crystal  space group  case  functional  remark  maximum zone-center phonon frequency (no LO-TO splitting) [cm-1]
ZrTi₃N₂S₂  P3m1, no. 156  -  GGA-PBEsol  without LO-TO splitting  578
Ru₅IrNi₃  P31m, no. 157  -  r²SCAN  without LO-TO splitting  257
HfGeSi₂O₈  Immm, no. 71  -  GGA-PBEsol  without LO-TO splitting  915
iodine trichloride  P-1, no. 2  at p = 2 GPa  PBEsol+D3  without LO-TO splitting  339
CoPtSi  F-43m  -  r²SCAN  without LO-TO splitting  388
YCoIn₂  Cmcm, no. 63  -  r²SCAN  without LO-TO splitting  203
matlockite-type BaFBr  P4/nmm  -  GGA-PBEsol  without LO-TO splitting  262
Sc₂VMoGa₂  P-4m2, no. 115  -  PET-OMat-S (machine-learned potential)  without LO-TO splitting  256
BaPdSbO₆  P312, no. 149  -  GGA-PBEsol  without LO-TO splitting  620
Au5Ag  Cmmm  +1% uniaxial strain along [010]  PET-OMAD-S (machine-learned potential)  without LO-TO splitting  150
V₆RuMo  P4/mmm, no. 123  -  PET-OMAD-S (machine-learned potential)  without LO-TO splitting  307
Fr6H2BrCl3  Cm  +1.5% biaxial strain in the (100) plane  r²SCAN  without LO-TO splitting  531
Mg₂HgZn₂S₅  R3m, no. 160  -  PET-OMat-S (machine-learned potential)  without LO-TO splitting  379
ordered CaAs₀.₂₅P₂.₇₅  P1, no. 1  +2% (100) biaxial strain, out-of-plane dimension fixed  r²SCAN  without LO-TO splitting  460
Sc₆Al₂CO  Fm-3m, no. 225  -  SevenNet-0 (machine-learned potential)  without LO-TO splitting  495
Rb₂TlI₃  Immm, no. 71  +0.75% (001) biaxial strain  GGA-PBEsol  without LO-TO splitting  84